{"formula": "amorphous InGaZnO4 with 6.9 OH per nm²", "case": "reaction O-SiMe2(NMe2)* + H2O → O-SiMe2(OH)* + HNMe2 (co-reactant's ligand exchange; following O-H* + SiMe2(NMe2)2 → O-SiMe2(NMe2)* + HNMe2; the grafted Si is bonded to one O of the surface), 1.16 nm² cell", "xc": "rev-vdW-DF2//r2SCAN+rVV10", "remark": "not checked against measurements; one patch of a glass that a learned potential made", "adsorption energy before reaction (negative if bound) [eV]": -0.69, "reaction energy (from the separated reactants to the separated products) [eV]": -0.32, "reaction energy (from the separated reactants to the separated products, at the best site found) [eV]": -0.37}
{"formula": "amorphous In-Zn oxide (In:Zn = 1:2)", "case": "Zn atom (with a share of the trapped electrons; neighbours O at 2.01, 2.03 and 2.06 Å; nearest metal Zn at 2.40 Å; 1.91 Å from the defect) at an O vacancy holding one H (charge -1; as H on metal; the missing O was bonded to 1 In and 3 Zn; nearest metals Zn at 1.9 Å, Zn at 2.1 Å, In at 2.3 Å, Zn at 2.4 Å and Zn at 2.8 Å)", "xc": "r2SCAN", "remark": "a learned potential made the glass; it may ionize in a larger cell; metals trap two of the electrons, and in HSE06 such forms are almost never as stable as charge +1", "gain of s electrons in the atom's sphere (relative to the same atom without the defect)": 0.08}
{"formula": "SiF4(ads) on Pt(111)", "xc": "detailed balance with unit sticking on optB88-vdW//rev-vdW-DF2", "remark": "the same calculation in rev-vdW-DF2 missed its lab check on binding energies", "log10 of the desorption rate constant in s⁻¹ (200 °C)": 12.1, "log10 of the desorption rate constant in s⁻¹ (300 °C)": 12.5, "log10 of the desorption rate constant in s⁻¹ (400 °C)": 12.7}
{"formula": "gas-phase reaction AuMe3(PF3) → AuMe3 + PF3", "xc": "a collision-limit estimate on CCSD(T)//PBE0-D3(BJ)", "remark": "not checked against measurements", "log10 of an upper bound on the high-pressure rate constant in s⁻¹ (200 °C)": 7.2, "log10 of an upper bound on the high-pressure rate constant in s⁻¹ (300 °C)": 9.2, "log10 of an upper bound on the high-pressure rate constant in s⁻¹ (400 °C)": 10.6}